formula	space group	system	theory	result	measured
RbMoBr4	P4/mmm	-	r2SCAN+U+rVV10	density 3.66 g/cm3; energy above the convex hull of competing phases 229 meV atom⁻¹	-
KScTe2	R-3m	-	r2SCAN	density 4.32 g/cm3; energy above the convex hull of competing phases -70 meV atom⁻¹; E_coh 3.84 eV atom⁻¹	-
KFeSi2O6	Fdd2	-	PBE	density 2.48 g/cm3; energy above the convex hull of competing phases 37 meV atom⁻¹; E_coh 5.62 eV atom⁻¹	KFeSi2O6 (Fe-leucite, I41/a): density = 2.695 g/cm³ (X-ray density)
KY(SO4)2	C2	-	PBEsol	density 3.13 g/cm3	-
Rb3ScBr4Cl2	C2/c	-	PBE	density 2.75 g/cm3; energy above the convex hull of competing phases 1 meV atom⁻¹; E_coh 3.38 eV atom⁻¹	-
Zn2NCl	Pna21	-	PBE	density 4.19 g/cm3; energy above the convex hull of competing phases -38 meV atom⁻¹; E_coh 2.72 eV atom⁻¹	-
Ir6Ga2B	Fm-3m	-	r2SCAN	density 17.58 g/cm3; E_coh 6.24 eV atom⁻¹; DOS at the Fermi level 0.57 per eV per atom	-
manganese(IV) oxide	Cmmm	-	r2SCAN+U	density 4.98 g/cm3; energy above the convex hull of competing phases 102 meV atom⁻¹; DOS at the Fermi level 0.13 per eV per atom	MnO2 (phase not stated): density = 5.02 g/cm³
VOCl	Pmmn	-	r2SCAN+rVV10	density 3.49 g/cm3; E_coh 5.30 eV atom⁻¹	density = 3.44 g/cm³ (FeOCl type, 293 K, pycnometry)
Rb2HfI6	P-3m1	-	r2SCAN+rVV10	density 4.93 g/cm3; energy above the convex hull of competing phases 28 meV atom⁻¹; E_coh 3.26 eV atom⁻¹	-
Ta2NiSe	P4/nmm	-	r2SCAN+rVV10	density 12.30 g/cm3; E_coh 6.45 eV atom⁻¹; DOS at the Fermi level 0.78 per eV per atom	-
sodium manganese orthosilicate	Pc	-	PBE	density 2.98 g/cm3; energy above the convex hull of competing phases 13 meV atom⁻¹; E_coh 4.99 eV atom⁻¹	-
NpPt2Ge2	Fmmm	-	r2SCAN	density 13.45 g/cm3; energy above the convex hull of competing phases 90 meV atom⁻¹; E_coh 5.47 eV atom⁻¹; DOS at the Fermi level 0.39 per eV per atom	-
GdSbO4	I41/a	-	r2SCAN+rVV10	density 7.38 g/cm3; energy above the convex hull of competing phases 53 meV atom⁻¹; E_coh 5.67 eV atom⁻¹	-
Y2MnO4(AsO4)	I-4m2	-	r2SCAN+U	density 4.61 g/cm3; energy above the convex hull of competing phases 67 meV atom⁻¹	-
LiBi3O4I2	Amm2	-	r2SCAN+D4	density 7.64 g/cm3	-
cobalt(III) oxyhydroxide	C2/m	spin-paired calculation	r2SCAN+rVV10	density 5.07 g/cm3; E_coh 4.54 eV atom⁻¹	CoO2H (R-3m): density = 4.72 g/cm³
Eu3Pt3SiP2	P-6m2	-	r2SCAN	density 9.88 g/cm3; energy above the convex hull of competing phases 33 meV atom⁻¹; E_coh 5.14 eV atom⁻¹; DOS at the Fermi level 0.80 per eV per atom	-
Li3Cr2O5	P1	-	r2SCAN+U	density 4.01 g/cm3; energy above the convex hull of competing phases 22 meV atom⁻¹	-
Rb2MgHfO4	P2/m	-	r2SCAN+rVV10	density 6.31 g/cm3; energy above the convex hull of competing phases 97 meV atom⁻¹; E_coh 5.41 eV atom⁻¹	-
CrC2O4·2H2O	I222	-	r2SCAN+U+rVV10	density 1.93 g/cm3; energy above the convex hull of competing phases 172 meV atom⁻¹	-
spinel MgIn2O4	Fd-3m	-	r2SCAN	density 5.90 g/cm3; energy above the convex hull of competing phases 39 meV atom⁻¹; E_coh 4.69 eV atom⁻¹	-
Hf3Ta3NiGa2	P-62m	-	r2SCAN	density 13.22 g/cm3; energy above the convex hull of competing phases 74 meV atom⁻¹; E_coh 6.26 eV atom⁻¹; DOS at the Fermi level 0.63 per eV per atom	-
TaCo2Ni	Ama2	-	r2SCAN	density 12.39 g/cm3; E_coh 5.70 eV atom⁻¹; DOS at the Fermi level 0.502 per eV per atom	-